Computed values

Formula & System & Method & Remark & Result \\
\hline
a free-standing (210) film of 7 cation layers cut from antipolar orthorhombic (Pbca) HfO2 & indexed on a 10.0 × 5.2 × 5.0 Å cell, bare & one-shot HSE06 on r²SCAN+rVV10 orbitals and geometries & not checked against measurements; the k-mesh can miss a band edge & electron affinity (from the bulk band edge, face with the higher vacuum level) 1.08 eV; electron affinity (from the bulk band edge, face with the lower vacuum level) 0.97 eV \\
unsupported (111) nanosheet comprising 5 cationic layers of orthorhombic Pca21-ZrO$_2$ & 46 Å² surface cell with 1 × (3 O removed, 2 N substituted in) on each side, polar along [001] & r²SCAN+rVV10 & not checked against measurements; it may have no barrier to the lower form; only metastable; the k-mesh can miss a band edge & electron affinity (from the bulk band edge, polarization's positive face) 2.81 eV; electron affinity (from the bulk band edge, polarization's negative face) 2.64 eV \\
free-standing Hf$_{0.5}$Zr$_{0.5}$O$_2$ slab (parent phase: tetragonal P42/nmc, orientation: (100), cation layers: 8) & cations ordered in alternating Hf and Zr planes, 1 H$_2$O added to each face of the 37 Å² surface cell, Miller indices for a 3.6 × 3.6 × 5.2 Å cell & r²SCAN+rVV10 & not checked against measurements; it may have no barrier to the lower form; sensitive to the arrangement of H; only metastable; the k-mesh can miss a band edge & electron affinity (from the bulk band edge, face with the higher vacuum level) 3.08 eV; electron affinity (from the bulk band edge, face with the lower vacuum level) 2.03 eV \\